We ran PBE on orthorhombic TiPtSi4 in Amm2, no. 38 and found that its mean density of states in a window of roughly ±0.2 eV centred on E_F is 0.510 states/eV per atom.

When orthorhombic FeCoNi2 in Pmm2, no. 25 (under uniaxial strain of -1% in the [001] direction) is calculated with optB86b-vdW, the mean density of states in a window of roughly ±0.2 eV centred on E_F is 1.035 states/eV per atom, the mean carrier speed at the Fermi energy is 2.618 10⁵ m/s, the near-E_F spin polarization is -66.57 %, the largest local magnetic moment (spin contribution) is 2.557 μB, the strain energy E_s is 0.836 meV per atom and the axial stress under uniaxial loading (tensile positive) is -2.580 GPa.

We ran BLYP on hexagonal TaCu in P-6m2, no. 187 and found that its mean density of states in a window of roughly ±0.2 eV centred on E_F is 0.690 states/eV per atom and its mean carrier speed at the Fermi energy is 4.769 10⁵ m/s.

When a two-dimensional structure of ordered SnSe1.5Te0.5 (in the unit cell of W2Se3Te) is calculated with rSCAN, the mean density of states in a window of roughly ±0.2 eV centred on E_F is 0.321 states/eV per atom.